Simulation summary

Within rev-vdW-DF2, the band of the rock of SiH2 bonded to Ge and Si (mixed with the rock of SiH3 bonded to Si; motion of the slab's own bonds; one mode per cell) at the reacting site after the step Si2H6(g) → Si2H5* + H* (at the two atoms of one dimer (bare Si and bare Ge)) on otherwise H-covered Si(001)-2×1 (2.4 nm² cell) (remark: not checked against measurements; the product may have lower forms; less sure, as it couples to atoms that were held) is found to have an infrared intensity (per cell, field normal to the surface) of 2.4 km/mol. the reaction Ru(PhEt)(chd)(g) + 5 CH3CH2OH(g) → Ru(s) + 5 CH3CHO(g) + 7 C2H4(g) (PhEt: ethylbenzene, chd: 1,3-cyclohexadiene) was studied in CCSD(T) with measured sublimation enthalpies, where its reaction enthalpy at 298 K equals 5.45 eV. Within PBEsol ΔSCF on r2SCAN+rVV10 geometries, a surface As atom (bonded to 3 Ga, and to In of the adsorbate; 0.2 Å below the adsorbate-free surface's top heavy atom) beside reacted InMe3 (split into C2H6In (on As) and CH3 (on Ga)) on clean GaAs(110) (θ = 0.74 nm⁻²) (remark: its lab check passed, but had no case like this; other products may be lower) is found to have a core-level As 3d5/2 binding-energy shift (relative to the substrate's own line) of 0.09 eV. O on the As site in B3 AlAs was studied in HSE06 (remark: this method missed its lab check), where its highest stable charge equals 1 e and its lowest stable charge equals -1 e. Within r2SCAN+rVV10, the etch step *NH + HBr(g) → Br (on 1 Ga) + *NH-H (HBr splitting its H-Br bond; once the site has reacted with 1 HBr) on clean GaN(10-10) surface (0.99 nm² supercell) is found to have a length of the new N-H bond in the product of 1.03 Å. Within DD-r2SCAN + one-dimensional multiphonon theory with HSE06 coupling, N on the O site in monoclinic HfO2 (space group P21/c, monoclinic) (O site with 3 Hf ligands, mean bond length 2.08 Å, net spin moment 1 μB when the charge is 0 and 0 μB when it is -1, metastable geometry at charge -1) (remark: one charge is never the lowest (negative U); the host also self-traps holes; from an extrapolated curve; other routes probably dominate; near or past the s-wave limit, so it only shows fast capture; such values missed their lab check badly, and real capture can be far faster) is found to have a direct multiphonon capture cross-section at 300 K (hole capture at charge -1) of 5.4e-18 cm². A N–H defect pair (N(O)–H(i)) in baddeleyite (ZrO2) (O site (3 × Zr, 2.05–2.16 Å), q = 0) was studied in r2SCAN, where its Bader charge of Zr (one atom 2.2 Å from the defect's centre) equals 2.62 e, its Bader charge of Zr (one atom 2.3 Å from the defect's centre) equals 2.63 e, its Bader charge of Zr (one atom 2.4 Å from the defect's centre) equals 2.62 e, its Bader charge of O (one atom 2.4 Å from the defect's centre) equals -1.31 e, its Bader charge of O (mean over 2 atoms 2.6 Å from the defect's centre) equals -1.36 e and its Bader charge of O (mean over 2 atoms 2.7 Å from the defect's centre) equals -1.30 e. the aqueous reaction of H3PO4 with Si(NH2)2F–NHSiH3 (a molecular model of silicon nitride) to cleave the Si–N linkage (3 added explicit waters, c(etchant) = 1 mol/L, along the associative path) was studied in LC-ωPBE-D3(BJ)/SMD//B3LYP-D4 (remark: this method missed its lab check; the change with temperature is unreliable; probably overstates the barrier, as another protonated group would leave first; ωB97M-V's Si-N barriers are far below those from measured etch rates), where its log10 of the Eyring rate per bond in s⁻¹ (80 °C, 1 mol/L of etchant) equals 8.1 and its log10 of the Eyring rate per bond in s⁻¹ (160 °C, 1 mol/L of etchant) equals 9.0. normal Ga-O bond near the interface of a-Al2O3 on a-InGaZn4O7 (0.3 Å into the amorphous InGaZn4O7 from interface 1, total charge 0, reaction: Ga-O + H2 → Ga-H + H-O) was studied in HISS (remark: one path at one site in one model; an end point may not be fully relaxed; not checked against measurements), where its forward barrier equals 1.14 eV. A neutral Ni vacancy in NiSi (space group Pnma, orthorhombic) (chemical potentials bounded by the elemental phases or spontaneous vacancy formation, competing compounds not considered) was studied in optB86b-vdW on r2SCAN geometries (remark: not checked against measurements), where its formation energy (Ni-rich) equals 1.93 eV and its formation energy (Si-rich) equals 0.95 eV. Within LAK on r2SCAN geometries, a Ga atom (bonded to 5 O; to 4 O without the defect; 3.83 Å from the defect) at an O vacancy (charge +2; the missing O was bonded to 2 Ga and 1 Zn; nearest metals Zn at 1.8 Å, Ga at 2.2 Å, Ga at 2.3 Å, Zn at 2.9 Å and Zn at 3.4 Å) in amorphous InGaZnO4 (remark: such values missed their lab check; a learned potential made the glass; the sign means little, as η is near 1) is found to have a quadrupole coupling C_Q of ⁷¹Ga of 16.9 MHz. gaseous SeI3 (name: selenium triiodide) was studied in CCSD(T)//ωB97X-D3(BJ) (remark: not checked against measurements; probably a little low, as the bonds to iodine come out too short), where its vertical electron affinity equals 3.01 eV and its anion vertical detachment energy equals 4.30 eV. a ferroelectric Pca2_1 Hf0.5Zr0.5O2(001) film sandwiched between W(110) electrodes under short-circuit conditions (film: ordered alloy of 8 cation planes, electrodes: bcc W strained to the film, interfaces: abrupt, single domain, P reference: cubic fluorite, added O at top interface: 1/6 per outermost cation, P direction: away from top interface) was studied in LDA on r2SCAN+rVV10 geometries (remark: not checked against measurements; includes any change in the interface's reconstruction), where its energy change from the stoichiometric interface (relative to O2 at 0 K, uncorrected) equals -4.24 eV per O added. Iron replacing molybdenum at the pure edge (1/2)⟨111⟩ dislocation in Mo (space group Im-3m, cubic) (b = 1/2⟨111⟩, line direction ⟨112⟩, slip plane (110), defect spacing of 7.7 Å along the line) was studied in RPBE on PBEsol geometries (remark: the same calculation in r2SCAN missed its lab check in other metals), where its binding energy to the dislocation (positive if they attract) equals 0.88 eV. A C atom (in C4H12N2Si; bonded to 3 H and N; one of 4 alike) of reacted SiH2(NMe2)2 (split into C4H12N2Si (on Al and Ru) and 2 × H (on Ru)) on clean RuAl(110) (θ = 1.00 nm⁻²) was studied in PBEsol ΔSCF on r2SCAN+rVV10 geometries (remark: not checked against measurements; other products may be lower; the hole is probably overscreened in this small cell; a charge-transfer final state, so the main line may lie higher), where its core-level C 1s binding-energy shift (relative to C bonded to 3 H and N in gaseous SiH2(NMe2)2, after adding the adsorbate-free surface's work function) equals -0.70 eV. Within ωB97M-V/SMD//B3LYP-D4, the first intermediate in the aqueous oxidation of the Ge-Si bond of GeHF2-SiH3 (a cluster model of SiGe) by HO2⁻ (3 further explicit waters, etchant at 1 mol/L, multistep oxidation; at this point: adduct) is found to have a Ge-Si Wiberg bond order (bond to the leaving group) of 0.94, an intrinsic atomic orbital charge on the central Ge of 1.07 e, an intrinsic atomic orbital charge on the leaving Si of 0.40 e and a Ge-O Wiberg bond order (new bond) of 0.64.